DFT results

DFT (r2SCAN) predicts that Er on Ga's site in zinc-blende GaAs (space group F-43m) has an erbium Bader net charge at a total defect charge of 0 of 1.68 e. TASK on r2SCAN geometries predicts that Ge (Fd-3m) with Ga on 0.463% of the Ge sites (2.0×10²⁰ cm⁻³) (periodic array of neutral dopants, at the undoped r2SCAN lattice, no spin-orbit coupling, conduction band edge taken at L) (remark: not checked against measurements) has a v_doped/v_undoped (band velocity at the Fermi surface, supercell folding corrected) of 1, a Bloch character of the unfolded band at the Fermi energy of 97 %, a Ga band character at EF of 1.0 % and a projected weight of the undoped band on the atom to be replaced, at the Fermi surface of 0.5 %. ωB97M-V/SMD//B3LYP-D4 gives the aqueous cleavage of the Si-N bond of Si(NH2)F2-NHSiH3 (a cluster model of silicon nitride) by acid hydrolysis with H3O⁺ (3 further explicit waters, etchant at 1 mol/L, associative path) (remark: this method missed its lab check) a ΔG of the reactant complex vs. separated reactants (25 °C) of 30.9 kJ mol⁻¹, a G(TS1) − G(separated reactants) for Si–O formation at 25 °C of 37.6 kJ mol⁻¹, a G_rel of the 1st intermediate (adduct, T = 25 °C, referenced to separated reactants) of -9.1 kJ mol⁻¹, a ΔG of the second intermediate vs. separated reactants (adduct, 25 °C) of -9.2 kJ mol⁻¹, a relative free energy of TS3 (2 H transfers, 25 °C, isolated reactants = 0) of -0.1 kJ mol⁻¹ and a Gibbs energy ΔG at 25 °C of the third intermediate (an adduct) referenced to infinitely separated reactants of -36.8 kJ mol⁻¹. CCSD(T)//ωB97X-D3(BJ) gives the gas-phase DEA reaction CoOF + e⁻ → CoO⁻ + F (remark: not checked against measurements; some of this molecule's thresholds have a large triples correction; a ground state's spin is unsure) a thermochemical reaction threshold ΔE(0 K) of 3.51 eV. RPBE on rescaled r2SCAN geometries gives cleavage through a sheet of Co on Al sites in the (111) plane of Al (space group Fm-3m) (3.63 Co per nm² or 1 per 4 primitive cells of the plane, neutral cell, cut between atomic planes 2.30 Å apart) (remark: not checked against measurements; may be of another magnetic state) an energy per unit cross-sectional area to cleave into two relaxed surfaces of 1.678 J/m². B3LYP-D4/C-PCM gives the Si(NH2)3-CH2SiH3 cluster model of SiCN at the third transition state of silicon–carbon bond scission by HF2⁻ in water (3 further explicit waters, etchant at 1 mol/L, associative path; at this point: Si-C breaks and H transfer) a silicon–carbon separation along the bond to the leaving group of 2.961 Å and an imaginary frequency magnitude of 240 1/cm. DFT (r2SCAN) gives Ni12Lu2As7 (space group P-6, #174) (r2SCAN-relaxed structure) a ρλ along the a axis at constant λ of 50.9 ×10⁻¹⁶ Ω m², a product of bulk resistivity and electron mean free path for current along c, with constant mean free path of 14.1 ×10⁻¹⁶ Ω m² and a product of bulk resistivity and electron mean free path ρ0λ (constant λ, conductivity averaged over directions) of 27.2 ×10⁻¹⁶ Ω m². scalar-relativistic r2SCAN gives a free pair of neutral rhenium and bismuth atoms (lowest-energy state found, separate α and β spatial orbitals) a ⟨S**2⟩ at r = 1 Å of 0.00, a ⟨S**2⟩ at r = 1.1 Å of 0.00, a ⟨S**2⟩ at r = 1.2 Å of 0.00, a ⟨S**2⟩ at r = 1.3 Å of 0.00, a ⟨S**2⟩ at r = 1.4 Å of 0.00 and a ⟨S**2⟩ at r = 1.5 Å of 2.02. DLPNO-CCSD(T)/CBS//B3LYP-D4 plus ωB97M-V/SMD solvation gives the Si–H cleavage reaction of Si(OH)F2-H with OH⁻ in water (3 extra explicit H2O, [etchant] = 1 M, associative alternative to the lowest pathway found) (remark: this method missed its lab check) a Gibbs energy of activation at 25 °C taken as the largest increase from the reactants or any preceding minimum of 98.0 kJ mol⁻¹. r2SCAN with semicore states predicts that an O atom (bonded to 3 Ga at 1.86 to 1.91 Å) in am-Ga2O3 (no defects, quench #1) (remark: such values missed their lab check; a learned potential made the glass) has a ¹⁷O quadrupole coupling C_Q (eQV_zz/h) of 4.44 MHz. r2SCAN+rVV10 predicts that strontium- and silicon-codoped wurtzite GaN, with 4.17% and 4.17% of cation sites occupied, respectively (stress-free, Ga44Sr2Si2N48 SQS supercell, one configuration) (remark: not checked against measurements) has an electromechanical coupling coefficient k_t² of 1.6 %. PW6B95-D3(BJ)//ωB97X-D3(BJ) gives the gas-phase protolysis RhF6 + HI → RhF5I + HF (remark: the same calculation in ωB97M-V missed its lab check on activation energies) a transition-state enthalpy at 298 K (relative to the separated reactants, quartet path, step 2 of 2) of -143.0 kJ/mol.